Simulation summary

monoclinic Li3Y2Fe5Te10 [C2/m, monoclinic]; r²SCAN; bulk modulus K 49 GPa